Simulation summary

Task: estimate the rev-vdW-DF2 result for CH2CH adsorbed on Mo(110) (remark: some starts fell apart, so it may be short-lived).
Answer: shortest bond from adsorbate C to surface Mo 2.21 Å, shortest bond from adsorbate H to surface Mo 2.05 Å, longest C-H bond length within the adsorbate 1.15 Å and C-C bond length within the adsorbate 1.48 Å